Calculated properties

[HSE06 ΔSCF on r2SCAN+rVV10 geometries] α-cristobalite SiO₂(101) with 4.9 Q³ silanols/nm², O atom (in C6H15HfO3; bonded to C and Hf; one of 3 alike) of the adsorbed product of the step O-H* + Hf(OEt)4 → O-Hf(OEt)3* + EtOH, coverage 0.61 per nm² (remark: its lab check passed, but had no case like this; the product may have lower forms): core-level O 1s binding energy (from the vacuum level of the adsorbate-free surface, calibrated to one measured line) = 536.59 eV, core-level O 1s binding-energy shift (relative to the substrate's own line) = -1.36 eV